r2SCAN+rVV10 gives Ba$_{2}$AuTeSe$_{5}$ (space group No. 36) a plasma energy of 1.98 eV, a √⟨v_F²⟩ of 4.69 ×10⁵ m/s, a bulk resistivity × electron mean free path of 61.2 ×10⁻¹⁶ Ω m², a minimum plasma frequency of 0.10 eV, a largest principal value of ω$_{p}$ of 2.73 eV and a product of bulk resistivity and mean free path (ρ$_{0λ}$) along the optimal axis of 33.0 ×10⁻¹⁶ Ω m².
r2SCAN predicts that Fe$_{3}$Ni$_{2}$Pt$_{4}$ (space group No. 12) has a plasma energy of 4.85 eV, a √⟨v_F²⟩ of 4.64 ×10⁵ m/s, a bulk resistivity × electron mean free path of 13.6 ×10⁻¹⁶ Ω m², a minimum plasma frequency of 4.68 eV, a largest principal value of ω$_{p}$ of 5.13 eV and a product of bulk resistivity and mean free path (ρ$_{0λ}$) along the optimal axis of 12.0 ×10⁻¹⁶ Ω m².
r2SCAN+U gives Cu$_{2}$FeTi$_{3}$(PO$_{4}$)$_{6}$ (space group No. 1) a plasma energy of 0.15 eV, a √⟨v_F²⟩ of 0.17 ×10⁵ m/s, a bulk resistivity × electron mean free path of 437 ×10⁻¹⁶ Ω m², a minimum plasma frequency of 0.05 eV, a largest principal value of ω$_{p}$ of 0.23 eV and a product of bulk resistivity and mean free path (ρ$_{0λ}$) along the optimal axis of 189 ×10⁻¹⁶ Ω m².
r2SCAN predicts that CsC$_{6}$ (space group No. 194) has a plasma energy of 4.89 eV, a √⟨v_F²⟩ of 7.47 ×10⁵ m/s, a bulk resistivity × electron mean free path of 16.1 ×10⁻¹⁶ Ω m², a minimum plasma frequency of 2.35 eV, a largest principal value of ω$_{p}$ of 5.75 eV and a product of bulk resistivity and mean free path (ρ$_{0λ}$) along the optimal axis of 12.1 ×10⁻¹⁶ Ω m².